Calculations on copper interstitial at the P-core 30-degree Shockley partial in cubic gallium(III) phosphide in F-43m (Burgers vector 1/6⟨112⟩, line along ⟨110⟩, glide plane (111), core structure: glide set, with its core atoms paired along the line, one defect per 15.4 Å of line) with dielectric-dependent r2SCAN hybrid on r2SCAN geometries (remark: the same calculation in r2SCAN missed its lab check in Si; includes the potential of a charged line, which depends on the cell) yield a dislocation binding energy with the Fermi level at the middle of the band gap, positive if attractive, defect charge +1 in the bulk and -1 at the dislocation core of 1.64 eV.
With optB88-vdW//rev-vdW-DF2, we obtain for the reaction PH3* → PH2* + H* on Al/Cu-terminated θ-CuAl2(101) (remark: not checked against measurements) a reaction energy relative to isolated adsorbed species, without coadsorbate interactions of -0.46 eV.
With DFT (r2SCAN), we obtain for an extra Pt atom in amorphous Al2O3 (charge +3, mean over cells' lowest sites) (remark: a learned potential made the glass) a QB(Pt) of 1.17 e and a net spin moment of 1 Bohr magnetons.
Calculations on a carbon-on-silicon antisite paired with an oxygen dopant on a carbon site in beta-silicon carbide (3C polytype, charge +1, spin 1/2, about C3v symmetry, nucleus: C with 4 Si at 1.88 to 1.89 Å, 5.13 Å from the atom with the most spin) with hybrid DFT (HSE06) yield a ¹³C hyperfine tensor eigenvalue with the smallest absolute value of 7.67 MHz, a principal ¹³C hyperfine coupling constant of intermediate magnitude of 7.67 MHz, a ¹³C hyperfine tensor eigenvalue with the largest absolute value of 8.07 MHz and a core-polarization contribution to the ¹³C isotropic hyperfine coupling constant of 0.12 MHz.
With hybrid DFT (HSE06), we obtain for an O vacancy holding one H in amorphous In-Ge oxide (In:Ge = 5:1) (mean over 7 sites with 4 In around the site, Fermi level at the conduction band minimum, against ½O2 and ½H2) (remark: a learned potential made the glass; not checked against measurements) a defect formation energy, q = +1 of 2.78 eV.
With HISS, we obtain for a Si dangling bond (backed by three C) with added O near the interface of nitrided SiO2 on the polar faces of 4H-SiC (d = 0.7 Å into 4H-SiC, interface 1, 4H-SiC (0001) (Si face)/nitrided SiO2) (remark: one site in one model; a metastable level in HSE06; a lower structure may be missing; the passivant also bonds to other atoms; the same calculation in HSE06 missed its lab check) a position of the 0/-1 charge transition level relative to the valence-band maximum of 4H-SiC of 0.07 eV.
Calculations on orthorhombic rhodium silicide in Pnma with DFT (r2SCAN) yield a bulk modulus K of 218 GPa.
With r2SCAN-D4/SMD//B3LYP-D4, we obtain for the Si(OSiH3)(OH)2-OH + HF2⁻ + NH4⁺ reaction (aqueous, Si-O cleavage, SiO2 cluster model) (associative reaction path, 1 M etchant as a preformed complex, 3 added explicit waters) (remark: this method missed its lab check) a Gibbs energy change ΔG for forming the prereaction complex from the separated reactants at 25 °C of 5.9 kJ mol⁻¹, a relative Gibbs energy of TS1 (Si-F bond forming and H transfer, 25 °C, separated reactants taken as zero) of 37.9 kJ mol⁻¹, a ΔG(INT1, adduct) at 25 °C relative to separated reactants of 24.5 kJ mol⁻¹, a free energy of intermediate 2 (an adduct) with respect to the isolated reactants at 25 °C of 16.7 kJ mol⁻¹, a Gibbs free energy of the third intermediate (adduct) relative to the separated reactants at 25 °C of 21.1 kJ mol⁻¹ and a Gibbs free energy of TS3 (Si-O bond cleavage) relative to the separated reactants at 25 °C of 24.3 kJ mol⁻¹.